Calculated properties

Task: estimate the r2SCAN result for TaNb12Pd3 (space group Pmmm).
Answer: formation energy -0.1 eV/atom

Q: What does r2SCAN give for ZrFe4B4 (space group P42/nmc)?
A: The formation energy is -0.3 eV/atom.

Q: What does r2SCAN+U give for FeSc2NpO8 (space group Cmmm)?
A: The formation energy is -2.9 eV/atom.

Q: What does r2SCAN give for YZrAu (space group P21/m)?
A: The formation energy is -0.6 eV/atom.